r2SCAN on r2SCAN+rVV10 geometries run on clean Rh(111), C atom (bonded to 3 H and N; one of 6 alike) of intact adsorbed HfCp(NMe2)3, coverage 1.01 × 10¹⁴ cm⁻² (remark: partly dissociated, with a bond stretched by over 18%) finished: range of initial-state C 1s core-level shifts among like atoms (max − min) = 0.37 eV